hydrogen-terminated silicon (100)-(2×1) with one hydrogen atom at each end of every dimer, band of the C-H stretch of CH2 bonded to two C (mixed with the antisymmetric C-H stretch of CH2 bonded to C and Si; one mode per cell) at the reacting site after the step Si-H* + Si(nPr)Cl3 → Si-Si(nPr)Cl2* + HCl, cell covering 1.2 square nanometres by rev-vdW-DF2 (remark: the product may have lower forms) → average length of the stretching bonds 1.105 angstrom